First-principles data

With HSE, we obtain for Cu on In's site with added H near the interface of amorphous Al2O3 on bixbyite In2O3(001) (3.7 Å into the bixbyite In2O3 from interface 1) (remark: one site in one model; one charge is only metastable; this method missed its lab check) a transition level above valence band of bixbyite In2O3 (0/-1) of 3.47 eV.